ScAlB2N4 in Pm | r²SCAN0 | calculated minimum direct energy gap: 4.708 eV
Ba3BPO7 in P6_3mc | PBE | formation energy: -2.8 eV per atom
Sc3InAl2N6 in P4mm, +1.6% equibiaxial strain in (001), other strain components zero | PBE0 | calculated minimum direct energy gap: 2.283 eV
In2GaAlS6 in P-6m2, 2 GPa | HSE06@PBE | calculated bandgap: 1.2 eV
ordered SnS1.25Se0.75 in P3m1 | LDA (remark: without LO-TO splitting) | highest Γ-point phonon frequency: 340 cm^-1
PbTiO3 (lead(II) titanate) in Amm2 | GW (G0W0@PBE) | calculated bandgap: 3.6 eV
2H-gallium monophosphide | GFN1-xTB (tight binding) | minimum optical phonon frequency ω_min at the Γ point (imaginary modes negative): 71.24 cm^-1
Rb5AgTe3 in P-62m, 4 GPa | r²SCAN | mean atomic volume: 37 Å³ per atom
Cu2InGaS4 in I-4 | PBEsol | mean atomic volume: 20 Å³ per atom
HfTaSi8C10 in Cm | PBE | formation energy: -0.1 eV per atom
PbCdPF in P4/nmm | LDA | direction-averaged hole mass m_h (harmonic mean): 0.537 m₀
Ba2PbHf3O9 in P4/mmm, -0.75% biaxial strain in the (110) plane | PBE | unit cell dimension a: 4.181 angstrom | c-axis lattice parameter: 12.46 angstrom | ρ: 8.856 g/cm3 | average nearest-neighbour interatomic distance: 2.250 angstrom | shortest Pb–neighbor distance in the first coordination shell: 2.931 angstrom | maximum first-shell Pb–neighbour separation r_max: 2.975 angstrom
AuGaOS in P3m1 | SevenNet-l3i5 (machine-learned potential) | minimum optical phonon frequency ω_min at the Γ point (imaginary modes negative): -38.13 cm^-1
In8N7As in R3 | GFN1-xTB (tight binding) (remark: doubtful: it relaxed to a cell whose proportions differ from the given one's by over 8%) | mean atomic volume: 17 Å³ per atom
MoSSe, 2D sheet, using the ZrSSe cell parameters | PBE | average nearest-neighbour interatomic distance: 2.545 angstrom | thickness between the outermost atoms: 2.781 angstrom | average distance from the Mo site to its 6 nearest neighbors: 2.572 angstrom
CoB (cobalt monoboride) in Pnma, 2.5 GPa | r²SCAN | maximum first-shell Co–neighbour separation r_max: 2.122 angstrom | volume change: -0.746 %